Simulation summary

BeZnS2 [Pmn21], (010)-oriented surface, film thickness 14.5 Å / hybrid DFT (HSE06) / computed minimum vertical band gap 4.024 eV
Ba3NiO4 [R-3c], Cr substituting for Ni, 1 in 4 / hybrid DFT (HSE06) (remark: doubtful) / computed largest gap near E_F 1.411 eV
BaIr4Si4 [I4/m], (001) surface, 6.1 Å film / DFT (r2SCAN) / E_surf 1.6 J m⁻²
Ta3Mo4Cr [P4/mmm], (110) surface, 4.5 Å film / HSEsol / computed VBM–CBM gap 0.0 eV
K2Sr2STe2 [Immm] / hybrid DFT (HSE06) / hole conductivity effective mass (directional harmonic mean) 0.486 m0
VAu3 [Pmmn] / DFT (PBEsol) / electronic DOS in a window of about ±0.4 eV centered on the Fermi energy 0.854 states/eV per atom / maximum local spin moment 2.069 Bohr magnetons
NbFe2In [Fm-3m], neutral In-on-Nb antisite, 32-atom cell / hybrid DFT (HSE06) / electronic DOS in a window of about ±0.4 eV centered on the Fermi energy 0.339 states/eV per atom
WNi6Ga [P4/mmm] / r2SCAN+SOC / electronic DOS in a window of about ±0.4 eV centered on the Fermi energy 0.690 states/eV per atom
Sc6BSe5 [C2/m], Br substituting for Se (site 3 of 3), 1 in 15 / DFT (r2SCAN) / energy of substitution 1.2 eV
CaBiO2I [Cmcm], (110) surface, 5.2 Å film / hybrid DFT (HSE06) / E_surf 0.5 J m⁻²
ordered In0.25Al0.75P0.25As0.75 [P3m1], (11-20)-oriented surface, film thickness 8.1 Å / r2SCAN+D3(BJ) / ionization potential 5.6 eV
rutile VO2 / DFT (LDA) / electronic DOS in a window of about ±0.2 eV centered on the Fermi energy 0.535 states/eV per atom / spin polarisation of the electronic states near the Fermi level 83.35 % / maximum local spin moment 1.098 Bohr magnetons